Simulation summary

Calculations on SnCdCu₂SeTe₃ [Cm, No. 8] with GGA-PBEsol yield an enthalpy of formation of -0.20 eV per atom. With PBEsol0+SOC, we obtain for NbSc₂LiO₆ [R3, No. 146] (+4.5% equibiaxial strain in (0001)) a V/N of 12.0 Å3/atom.